Computed values

[HSE06 + SOC] Sr5P4 in Cmce, electron carriers: Seebeck coefficient (1e+18 cm⁻³ doping, 300 K) = -696 uV/K, Seebeck coefficient (1e+19 cm⁻³ doping, 300 K) = -498 uV/K, Seebeck coefficient (1e+20 cm⁻³ doping, 300 K) = -303 uV/K, Seebeck coefficient (1e+21 cm⁻³ doping, 300 K) = -122 uV/K
[HSE06 hybrid DFT] SmAsO4 in I41/a, electrons: Seebeck coefficient (1e+18 cm⁻³ doping, 300 K) = -404 uV/K, Seebeck coefficient (1e+19 cm⁻³ doping, 300 K) = -219 uV/K, Seebeck coefficient (1e+20 cm⁻³ doping, 300 K) = -130 uV/K, Seebeck coefficient (1e+21 cm⁻³ doping, 300 K) = -80 uV/K
[r2SCAN + SOC] SrCuScSe2S in Cmcm, electron carriers (remark: The undoped crystal's own electrons and holes change the coefficient by 10 μV/K or more up to 10¹⁸ per cm³ at 900 K, and the second set's often at heavier doping and lower temperature too. Those values hang on the gap, and on giving electrons and holes the same relaxation time. r2SCAN usually makes a gap too narrow. HSE06 gives these bands a gap of 1.57 eV): Seebeck coefficient (1e+18 cm⁻³ doping, 300 K) = -452 uV/K, Seebeck coefficient (1e+19 cm⁻³ doping, 300 K) = -259 uV/K, Seebeck coefficient (1e+20 cm⁻³ doping, 300 K) = -99 uV/K, Seebeck coefficient (1e+21 cm⁻³ doping, 300 K) = -33 uV/K
[HSE06 + SOC] Cd3ZnTe4 in I-42m, electrons: Seebeck coefficient (1e+18 cm⁻³ doping, 300 K) = -210 uV/K, Seebeck coefficient (1e+19 cm⁻³ doping, 300 K) = -69 uV/K
[r2SCAN + SOC] beta-BiNbO4, electron carriers: Seebeck coefficient (1e+18 cm⁻³ doping, 300 K) = -705 uV/K, Seebeck coefficient (1e+19 cm⁻³ doping, 300 K) = -507 uV/K, Seebeck coefficient (1e+20 cm⁻³ doping, 300 K) = -311 uV/K, Seebeck coefficient (1e+21 cm⁻³ doping, 300 K) = -125 uV/K
[r2SCAN + SOC] BaSn3O4 in P-62c, electron carriers: Seebeck coefficient (1e+18 cm⁻³ doping, 300 K) = -434 uV/K, Seebeck coefficient (1e+19 cm⁻³ doping, 300 K) = -245 uV/K, Seebeck coefficient (1e+20 cm⁻³ doping, 300 K) = -115 uV/K, Seebeck coefficient (1e+21 cm⁻³ doping, 300 K) = -67 uV/K
[HSE06 + SOC] Sr(H2PO2)2 in C2/c, p-type carriers: Seebeck coefficient (1e+18 cm⁻³ doping, 300 K) = 689 uV/K, Seebeck coefficient (1e+19 cm⁻³ doping, 300 K) = 491 uV/K, Seebeck coefficient (1e+20 cm⁻³ doping, 300 K) = 297 uV/K, Seebeck coefficient (1e+21 cm⁻³ doping, 300 K) = 130 uV/K
[r2SCAN + SOC] PtS2 in R-3m, p-type carriers (remark: The undoped crystal's own electrons and holes change the coefficient by 10 μV/K or more up to 10¹⁸ per cm³ at 900 K, and the second set's often at heavier doping and lower temperature too. Those values hang on the gap, and on giving electrons and holes the same relaxation time. r2SCAN usually makes a gap too narrow. HSE06 gives these bands a gap of 1.77 eV): Seebeck coefficient (1e+18 cm⁻³ doping, 300 K) = 711 uV/K, Seebeck coefficient (1e+19 cm⁻³ doping, 300 K) = 513 uV/K, Seebeck coefficient (1e+20 cm⁻³ doping, 300 K) = 318 uV/K, Seebeck coefficient (1e+21 cm⁻³ doping, 300 K) = 141 uV/K
[r2SCAN + SOC] Sr2MgWN4 in Pmmn, p-type carriers: Seebeck coefficient (1e+18 cm⁻³ doping, 300 K) = 695 uV/K, Seebeck coefficient (1e+19 cm⁻³ doping, 300 K) = 497 uV/K, Seebeck coefficient (1e+20 cm⁻³ doping, 300 K) = 306 uV/K, Seebeck coefficient (1e+21 cm⁻³ doping, 300 K) = 139 uV/K
[HSE06 + SOC] Ba3ZnPtO6 in R-3c, p-type carriers: Seebeck coefficient (1e+18 cm⁻³ doping, 300 K) = 722 uV/K, Seebeck coefficient (1e+19 cm⁻³ doping, 300 K) = 524 uV/K, Seebeck coefficient (1e+20 cm⁻³ doping, 300 K) = 325 uV/K, Seebeck coefficient (1e+21 cm⁻³ doping, 300 K) = 124 uV/K
[HSE06 + SOC] MgZnTeSe in R3m, electron carriers: Seebeck coefficient (1e+18 cm⁻³ doping, 300 K) = -262 uV/K, Seebeck coefficient (1e+19 cm⁻³ doping, 300 K) = -100 uV/K, Seebeck coefficient (1e+20 cm⁻³ doping, 300 K) = -31 uV/K
[r2SCAN + SOC] Ca2Nb2O7 in Fd-3m, electrons: Seebeck coefficient (1e+18 cm⁻³ doping, 300 K) = -510 uV/K, Seebeck coefficient (1e+19 cm⁻³ doping, 300 K) = -314 uV/K, Seebeck coefficient (1e+20 cm⁻³ doping, 300 K) = -140 uV/K, Seebeck coefficient (1e+21 cm⁻³ doping, 300 K) = -59 uV/K
[HSE06 + SOC] Ca3AsP in P21/c, p-type carriers: Seebeck coefficient (1e+18 cm⁻³ doping, 300 K) = 528 uV/K, Seebeck coefficient (1e+19 cm⁻³ doping, 300 K) = 332 uV/K, Seebeck coefficient (1e+20 cm⁻³ doping, 300 K) = 150 uV/K, Seebeck coefficient (1e+21 cm⁻³ doping, 300 K) = 61 uV/K
[r2SCAN + SOC] spinel ZnAl2Se4, p-type carriers: Seebeck coefficient (1e+18 cm⁻³ doping, 300 K) = 668 uV/K, Seebeck coefficient (1e+19 cm⁻³ doping, 300 K) = 470 uV/K, Seebeck coefficient (1e+20 cm⁻³ doping, 300 K) = 275 uV/K, Seebeck coefficient (1e+21 cm⁻³ doping, 300 K) = 91 uV/K
[HSE06 + SOC] alpha-Y2TiO5, p-type carriers: Seebeck coefficient (1e+18 cm⁻³ doping, 300 K) = 700 uV/K, Seebeck coefficient (1e+19 cm⁻³ doping, 300 K) = 501 uV/K, Seebeck coefficient (1e+20 cm⁻³ doping, 300 K) = 302 uV/K, Seebeck coefficient (1e+21 cm⁻³ doping, 300 K) = 102 uV/K
[HSE06 + SOC] tetragonal CaTiO3 in I4/mcm, p-type carriers: Seebeck coefficient (1e+18 cm⁻³ doping, 300 K) = 731 uV/K, Seebeck coefficient (1e+19 cm⁻³ doping, 300 K) = 532 uV/K, Seebeck coefficient (1e+20 cm⁻³ doping, 300 K) = 335 uV/K, Seebeck coefficient (1e+21 cm⁻³ doping, 300 K) = 148 uV/K